With PBEsol, we obtain for In₃GaAlAs₅ (R3m) a frequency of the lowest Γ-point optical mode (negative values denote imaginary frequencies) of 33.46 cm-1.